Computed values

| compound | symmetry | system | method | result |
|---|---|---|---|---|
| zirconium molybdenum tungsten oxide (Zr2Mo3WO16) | P1, triclinic | +1% biaxial strain in (001), no Poisson relaxation | DFT (PBEsol) | calculated band gap 2.98 eV |
| lead manganese fluoride (PbMn2F6) | P-31m, trigonal | in the PbCo2F6 lattice | r2SCAN+rVV10 | electron effective mass 0.62 m_e |